DFT results

Q: What does r2SCAN+rVV10 give for Cd9O2S7 (space group P-4m2)?
A: The shear elastic modulus is 17 GPa and the Young's modulus E is 47 GPa.

Task: estimate the r2SCAN+rVV10 result for a film of nickel(001) on magnesium titanate (10−14) (ilmenite type).
Answer: interlayer distance at the interface 1.39 Å

Task: estimate the r²SCAN result for YSc$_{3}$O (yttrium scandium oxide) (space group P2$_{1}$/c, #14).
Answer: cell volume per atom 20.7 Å3/atom

Q: What does r2SCAN+rVV10 give for a film of iridium(001) on alumina(01−12) (corundum structure)?
A: The interlayer distance at the interface is 2.05 Å.

Q: What does r²SCAN give for the (0001) face of HfRe$_{3}$CoIr$_{3}$ intermetallic (space group P-6m2, #187)?
A: The surface energy σ is 2.12 J/m2.

Q: What does PBEsol against the same mixture relaxed again give for Ti$_{9}$C$_{4}$ (titanium carbide) (space group P31m, #157) (compare: mixture)?
A: The PBEsol energy relative to the mixture of competing phases is 59 meV atom⁻¹.

Task: estimate the r2SCAN+rVV10 with HSE06 band edges result for P-4m2 AlGaAs2(001) [zincblende (100)] on P-43m Cu3VSe4(100).
Answer: VBO (AlGaAs$_{2}$ relative to Cu$_{3}$VSe$_{4}$) 0.694 eV and CBO (AlGaAs$_{2}$ relative to Cu$_{3}$VSe$_{4}$) 0.748 eV

Task: estimate the r2SCAN+rVV10 with HSE06 band edges result for cubic potassium chloride (110) deposited on rhombohedral RbTmS$_{2}$(10-14) (remark: 4f levels left out).
Answer: VBO (KCl relative to RbTmS$_{2}$) -2.44 eV and CBO (KCl relative to RbTmS$_{2}$) 0.971 eV

Q: What does r2SCAN+rVV10 give for cubic calcium(100) on top of cubic erbium arsenide (100)?
A: The separation work is 1.27 J/m2, the shortest distance across the interface is 2.87 Å and the Φ(Ca) − Φ(ErAs) is -1.25 eV.

Q: What does r²SCAN give for Fe$_{3}$CoSi$_{8}$ (iron cobalt silicide) (space group C2/m, #12)?
A: The net spin moment is 0.08 μB/atom.

Task: estimate the r2SCAN+rVV10 with HSE06 band edges result for tetragonal magnesium fluoride (100) deposited on orthorhombic potassium sulfate (001).
Answer: VBO (MgF$_{2}$ relative to K$_{2}$SO$_{4}$) -2.35 eV and CBO (MgF$_{2}$ relative to K$_{2}$SO$_{4}$) -0.304 eV

Task: estimate the a dielectric-dependent hybrid + spin-orbit coupling result for the β-Al$_{0.25}$In$_{0.25}$Ga$_{1.5}$O$_{3}$/β-Ga$_{2}$O$_{3}$ heterojunction, coherently strained to (010)-oriented β-Ga$_{2}$O$_{3}$ (remark: this method failed a lab check: barrier for holes).
Answer: VBO (β-Al$_{0.25}$In$_{0.25}$Ga$_{1.5}$O$_{3}$ relative to β-Ga$_{2}$O$_{3}$) 0.0284 eV

Task: estimate the r2SCAN+rVV10 result for P63/mmc Cd(0001) on Fm-3m K2Te(111).
Answer: shortest distance across the interface 3.15 Å and interface dipole (ID) 2.08 eV

Task: estimate the r²SCAN result for NiTi$_{2}$Te$_{4}$ (nickel titanium telluride) (space group C2/m, #12).
Answer: maximum on-site magnetic moment 0.69 Bohr magnetons, volume magnetization μ$_{0M}$ 0.00 T and modulus of the electron spin polarization P(E$_{F}$) 57 %

Q: What does r2SCAN+rVV10 with HSE06 band edges give for Mo$_{0.75}$W$_{0.25}$Se$_{2}$/molybdenum ditelluride bilayer (remark: this method failed a lab check: barrier for holes)?
A: The VBO (MoTe$_{2}$ relative to Mo$_{0.75}$W$_{0.25}$Se$_{2}$) is 0.437 eV.

Task: estimate the r2SCAN+rVV10 with HSE06 band edges result for the hexagonal LaCu$_{2}$(10-10)/orthorhombic zinc orthostannate (010) [spinel (110)] interface (remark: this method failed a lab check: a barrier's change between two metals on one substrate).
Answer: n-type Schottky barrier -0.180 eV and p-type Schottky barrier 3.00 eV